Calculated properties

Within OFR2, In4SiGeO2 [C2, monoclinic] (remark: doubtful: it includes the strain energy of another functional's geometry) is found to have an In2GeO–In2SiO mixing energy (I-42d endmembers as reference) of 0.499 meV/atom.

Within DFT (r2SCAN), In8SiGe3O4 [C2, monoclinic] is found to have an In2GeO–In2SiO mixing energy (I-42d endmembers as reference) of 0.418 meV/atom.

Within DFT (PBEsol), In8Si3GeO4 [C2, monoclinic] is found to have an In2GeO–In2SiO mixing energy (I-42d endmembers as reference) of 0.447 meV/atom.